First-principles data

Within HSE06, As_i in cubic diamond (C) (defect charge +1, spin magnetic moment 2 μ_B) (remark: from a small supercell, whose images affect the defect strongly) is found to have a shortest As–C interatomic distance of 1.71 Å, an As–C stretching force constant for the nearest C atom of 35.2 eV/Å², an As–C distance (2nd to 3rd nearest C atoms) of 1.75 Å, an As–C stretching force constant for the 2nd to 3rd nearest C atoms of 32.2 eV/Å², a separation between arsenic and its 4th closest neighboring carbon atom of 1.76 Å and an As–C stretching force constant for the 4th nearest C atom of 29.4 eV/Å².

Within r²SCAN on HSE06 geometries, Al_Si–H_i in low quartz (O2Si) (charge -1, spin 1/2, about C1 symmetry, nucleus: O with 1 Si at 1.57 Å and 1 Al at 1.73 Å, 2.42 Å from the atom with the most spin) (remark: this charge is never the stable one; in a test radical the isotropic part was over 25% off the all-electron value) is found to have an isotropic hyperfine interaction with the oxygen-17 nucleus of -12.9 MHz and an axial component of the ¹⁷O hyperfine tensor, (A∥ − A_iso)/2 of -6.23 MHz.

A Zn atom (neighbours O at 1.94, 1.95 and 2.00 Å; nearest metal Ga at 2.94 Å; 2.58 Å from the defect) at an O vacancy (charge +1; the missing O was bonded to 2 Ga and 2 Zn; nearest metals Ga at 2.2 Å, Ga at 2.3 Å, Zn at 2.4 Å, Zn at 2.6 Å and Ga at 3.5 Å) in amorphous Ga-Zn oxide (Ga:Zn = 2:1) was studied in LAK on r²SCAN geometries (remark: a learned potential made the glass; this form is never the stable one in HSE06), where its s contribution to the local spin moment in the PAW sphere equals 0.016 electrons, its spin-up minus spin-down p occupancy of the atom's PAW sphere equals 0.022 electrons and its local d spin magnetization in the PAW sphere equals 0.015 electrons.

Rh substituting for one Ni atom at a depth of 0.5 Å in Ni/Si-terminated NiSi(111) (indices refer to a cell with b < a < c) was studied in r²SCAN+rVV10 on rescaled rev-vdW-DF2 geometries (remark: the same calculation in rev-vdW-DF2 missed its lab check on pure metals), where its formation energy of substitutional Rh on the Ni site, referenced to solid Rh and ferromagnetic solid Ni equals -0.46 eV and its segregation energy ΔE_seg referenced to a like site 4.0 Å beneath the surface (negative values favour this site) equals 0.06 eV.

N,N-dimethylaniline adsorbed on clean (100)-oriented TiN surface (surface cell area 1.16 nm²) was studied in r²SCAN+rVV10, where its shortest distance from the molecule's N to the surface's Ti equals 2.59 Å and its net charge of the adsorbed molecule by Bader charge analysis equals -0.09 e.

Within ωB97X-D3(BJ), gaseous InMe2(OtBu)⁻ (doublet, anion of: (tert-butoxo)dimethylindium) is found to have a Hirshfeld spin density on the OtBu ligand of 0.08.

Si-terminated IrSi(011) with one Ir atom 3.5 Å below the surface replaced by Sb (indices refer to a cell with b < a < c) was studied in r²SCAN+rVV10 on rescaled rev-vdW-DF2 geometries (remark: the same calculation in rev-vdW-DF2 missed its lab check on pure metals; a whole plane shifted sideways, so it may depend on the slab's size; metastable, as a structure with a displaced host atom lies lower), where its substitution energy E_sub with SbH3 gas minus 3/2 H2 as the Sb reservoir and solid Ir as the Ir reservoir equals 1.45 eV.

Within r²SCAN+rVV10, Si(nPr)Cl3 adsorbed on Si(100)-(2×1), with one OH and one H on each dimer, and every OH on the same side of the row (0.85 intact molecules per nm²) is found to have a distortion energy of the surface on adsorption of 0.02 eV, an E(adsorbate in adsorbed geometry) − E(relaxed free adsorbate) of 0.00 eV, an adsorbate-surface interaction energy relative to the deformed fragments of -0.52 eV and a nonlocal vdW term of the adsorption energy of -0.33 eV.

Within LAK with a full core hole on r²SCAN geometries, an O atom (neighbours Ga at 1.86 Å (which has 4 O), Zn at 1.95 Å (4 O), In at 2.13 Å (6 O); 1.99 Å from the defect) at an O vacancy (charge +2; the missing O was bonded to 2 Ga and 1 Zn; nearest metals Ga at 2.1 Å, Zn at 2.2 Å, Ga at 2.6 Å, Zn at 3.0 Å and In at 3.2 Å) in amorphous InGaZnO4 (a-InGaZnO4) (broadened by 1 eV, energy scale aligned to the experimental peak of ZnO) (remark: such values missed their lab check; a learned potential made the glass) is found to have an E_onset (O K-edge, σ = 0.25 Mb) of 531.62 eV, an O K-edge XAS centroid (528–548 eV) of 538.29 eV, an O K-edge XAS peak position (1st of 4 peaks) of 533.2 eV, an O K-edge absorption peak energy (2nd of 4 peaks) of 535.4 eV, an O K-edge absorption peak energy (3rd of 4 peaks) of 539.1 eV and an O K-edge XAS peak position (4th of 4 peaks) of 541.6 eV.

Within HISS, a near-interface V_As at the cation-terminated In0.5Ga0.5As(001)/Al2O3 interface (within the In0.5Ga0.5As layer, 1.9 Å from its lower (001) face (cation-terminated) adjoining Al2O3 at interface 2, first shell 2 Ga + 2 In) (remark: one site in one model; the defect moves or rebonds away from this site; includes a wider rearrangement of the stack; the same calculation in HSE06 missed its lab check) is found to have an effective electron correlation energy, U_eff, of the defect in charge state -2 of -0.67 eV.

Within ωB97X-D3(BJ), gaseous AlH(NMe2)2⁺ (doublet, cation of: bis(dimethylamido)hydridoaluminium) is found to have a Hirshfeld spin population per dimethylamido ligand (lowest value) of 0.04 and a maximum Hirshfeld spin population (α − β) of one N(CH₃)₂ fragment of 0.93.

A surface Hf atom (bonded to 6 O, and to N of the adsorbate; 3.0 Å below the adsorbate-free surface's top heavy atom) beside reacted Sn(NMe2)4 (turned into C8H25N4Sn (with H from the slab, on Hf and O)) on amorphous HfO2 with 6.7 OH groups/nm² (surface concentration Γ = 0.84 nm⁻²) was studied in r²SCAN+rVV10 (remark: one small patch, and a learned potential made the glass; other products may be lower), where its smallest bond length d(Hf–O) equals 2.05 Å, its longest Hf-O bond distance equals 2.22 Å and its Hf(surface)-N(adsorbate) bond distance equals 2.44 Å.

H adatom on a freestanding 2H-WS2 monolayer was studied in dielectric-dependent range-separated hybrid r²SCAN (remark: such values missed their lab check), where its transition level ε(0/-1) measured from the VBM equals 2.39 eV, its transition level ε(0/-1) measured down from the CBM equals 0.54 eV and its (0/-1) charge transition level relative to the vacuum level equals -4.04 eV.

Within r²SCAN, an H atom (neighbours Ga at 1.58 Å (which has 3 O), Zn at 2.02 Å (3 O), Zn at 2.12 Å (4 O); nearest O at 2.38 and 2.72 Å) at an O vacancy holding one H (charge 0; as H on metal; the missing O was bonded to 1 Ga and 3 Zn; nearest metals Ga at 1.8 Å, Zn at 2.0 Å, Zn at 2.0 Å, Zn at 2.6 Å and In at 3.3 Å) in amorphous mixed oxide of indium, gallium and zinc in the atomic proportions 1:3:6 (remark: a learned potential made the glass; this form is never the stable one in HSE06) is found to have a s contribution to the local spin moment in the PAW sphere of 0.001 electrons.

Within LDA, cation–anion codoped Pca2₁ Hf0.5Zr0.5O2 (V on 12.5% of cation sites, N on 6.25% of anion sites) (relaxed lattice parameters and positions (zero stress), one Hf14Zr14V4O60N4 SQS, no configurational averaging) (remark: not checked against measurements; uncertain, as one strain is very soft) is found to have a K_VRH of 187 GPa and a G_H of 88 GPa.

A Cl atom (bonded to Al of the surface; accepting an H bond from F) of reacted HCl (split into Cl (on Al) and H (on F)) on AlN(0001) with a 3:4 ratio of adsorbed F to top-layer Al (surface concentration Γ = 1.00 nm⁻²) was studied in r²SCAN ΔSCF on r²SCAN+rVV10 geometries (remark: its lab check passed, but had no case like this; the slab has an unscreened polarization field; the slab's own field lowers the top's lines by roughly 0.55 eV against the substrate's; other products may be lower), where its binding energy E_b of the chlorine 2p3/2 level with respect to the vacuum level of the surface without adsorbates (calibrated to one measured line) equals 205.67 eV.

Within ωB97M-V//ωB97X-D3(BJ), Cl atom loss from the rearranged gas-phase Nb(SiH3)Cl4⁺ ion to give Nb(SiH3)Cl3⁺ (remark: not checked against measurements) is found to have a D(0 K) of 3.58 eV.

Within PBE0-D3(BJ)//ωB97X-D3(BJ), the gas-phase reaction CoCp(CO) + cyclo[NHSiH2NHSiH2] → CoH(cyclo[NSiH2NHSiH2])Cp(CO) (second reactant: a molecular model of a silazane ring of two Si; surface modeled: silicon nitride) (remark: not checked against measurements; a structure keeps a stray imaginary mode) is found to have a TS enthalpy relative to isolated reactants (triplet surface, T = 298 K) of 118.8 kJ/mol.

Al on Ge's site in GeSi3 (P-4m2) (an ordered alloy, with the pure elements as reservoirs) was studied in r²SCAN with HSE06 band edges (remark: not checked against measurements), where its defect formation enthalpy with the Fermi energy at midgap equals 0.73 eV and its most stable charge state with the Fermi level at midgap equals -1 e.

Within r²SCAN, the Mo-F pair (Mo on Cu's site and F on Cu's site) in Cu (Fm-3m) (108-site supercell, 4.58 Å apart, on lattice sites 4.37 Å apart, sharing no host neighbours) is found to have a change in relaxation volume upon pair formation of -0.2 Å³, a maximum displacement d_max of the host atoms of 0.06 Å, a q_Bader(Mo) of 0.55 e, a nearest Mo–Cu separation of 2.56 Å, an off-center displacement of Mo of 0.01 Å and a q_Bader(F) of -0.75 e.

Within optB88-vdW//rev-vdW-DF2, EtCp adsorbed on Al-terminated RuAl(100) (remark: the same calculation in rev-vdW-DF2 missed its lab check) is found to have a formation energy with CH4(g) and H2(g) as reference states of 5.66 eV.

Within r²SCAN, InGaZnO4 (R3m) with [Hf_Ga] = 4.9×10²⁰ cm⁻³ (4% of all Ga sites) (crystal with separate Ga and Zn layers, neutral dopants in a periodic supercell, undoped r2SCAN lattice parameters, without SOC) (remark: not checked against measurements) is found to have an electron Fermi energy (E_F − E_c) with the donors replaced by host atoms and their electrons compensated by jellium of 0.789 eV.

the gas-phase dissociative electron attachment e⁻ + dmamp → (CH3)2NCH2C(CH3)2 + O⁻ (parent molecule: 1-dimethylamino-2-methyl-2-propoxyl radical) was studied in PBE0-D3(BJ)//ωB97X-D3(BJ) (remark: not checked against measurements), where its thermochemical threshold E_th(0 K) equals 2.56 eV.

Within HSE06 on r²SCAN+rVV10 geometries, a single layer of NbOI2-type NbOCl2 (at -2% strain along the halogen-bridged axis with the other axis held, uniform polarization reversal at fixed lattice) (remark: not checked against measurements; not at this method's own saddle) is found to have a switching barrier of 43.72 meV per 8-atom cell.

Within HSE06, Sn_Se in 2H-Se2W is found to have a 0–0 transition energy for electron capture starting from charge state 0 of 0.87 eV, a lattice reorganization energy λ (e⁻ capture, initial q = 0) of 0.13 eV, a ⟨ħω⟩ (e⁻ capture, initial q = 0) of 18 meV, a HR factor S, lower limit (e⁻ capture, charge state 0) of 7.3, a classical electron capture barrier for charge state 0 of 1.01 eV and a luminescence band maximum for radiative capture of an electron by the defect with charge 0 of 0.73 eV.

Within r²SCAN+rVV10, polar orthorhombic (Pca21) Hf0.5Zr0.5O2 with Al on 12.5% of the cation sites and F on 6.25% of the anion sites (stress-free, one quasi-random Hf14Zr14Al4O60F4 cell) (remark: not checked against measurements; a more distorted form of the stress-free polar phase is lower) is found to have an a lattice parameter of 5.269 Å, a unit-cell edge b of 4.990 Å and a lattice constant c of 5.055 Å.

gaseous NiCl2(PH3)⁺ (doublet, cation of: dichloro(phosphine)nickel) was studied in ωB97X-D3(BJ), where its maximum Hirshfeld spin population on a single Cl atom equals 0.11 and its PH3 ligand spin population (Hirshfeld) equals -0.09.

the reaction SiH2F* → SiHF* + H* on Ru/Si-terminated CsCl-type RuSi(110) was studied in harmonic transition-state theory on RPBE//rev-vdW-DF2, where its 200 °C forward rate constant, log10(k/s⁻¹) equals 7.8, its 300 °C forward rate constant, log10(k/s⁻¹) equals 8.9, its 400 °C forward rate constant, log10(k/s⁻¹) equals 9.6 and its log10 of the reverse reaction rate per site in s⁻¹ at unit coverages and 300 °C equals 10.5.

The initial uptake of tricarbonyl(trimethylenemethane)ruthenium after the inhibitor acetic acid (100 Pa; a full layer wherever it stays) on bare Ru(0001) versus β-Si3N4(0001) with 6.0 OH and 6.0 NH per nm² (precursor at 10 Pa) was studied in transition-state theory on rev-vdW-DF2//r²SCAN+rVV10 (no better than guessing on published processes) (remark: this method missed its lab check on sticking probabilities; first steps on ideal surfaces, not a film's selectivity; the limits are for a further step that takes 1 s or no time; the slab has a lower form; this approach missed its lab check on selectivity; uptake on Ru(0001) is rough; uptake on hydroxylated Si3N4 may be too low), where its lower bound of log10 of the Ru(0001)-to-hydroxylated-Si3N4 uptake-rate ratio at 250 °C equals -12.1, its lower bound of log10 of the Ru(0001)-to-hydroxylated-Si3N4 uptake-rate ratio at 350 °C equals -10.2, its upper bound on log10 of the Ru(0001):hydroxylated Si3N4 uptake-rate ratio at 250 °C equals -9.6 and its upper bound on log10 of the Ru(0001):hydroxylated Si3N4 uptake-rate ratio at 350 °C equals -7.2.

Off-center B on Ag's site in Ag (Fm-3m, #225) was studied in GGA-PBEsol (remark: not checked against measurements), where its relative formation energy of B (most stable site = 0) equals 0.90 eV.

Within vdW-DF2, Ta(NMe2)5 adsorbed on Mo(110), with half a layer of O in threefold hollows (2×1) (coverage 0.89 per nm², reacted: split into TaC8H24N4 (on Mo and O) and C2H6N (on Mo), 1 Ta-N bond opened) (remark: not checked against measurements; other products may be lower) is found to have an adsorption energy of the reacted state relative to the gas-phase molecule (negative if exothermic) of -0.96 eV.

Within HSE06 on r²SCAN+rVV10 geometries, wurtzite-structure AlN with 8.33% of its cation sites occupied by Nd (zero stress, single Al44Nd4N48 SQS, homogeneous polarization switching via the nonpolar h-BN-like phase) (remark: not checked against measurements) is found to have a barrier height for polarization switching of 253.9 meV per formula unit.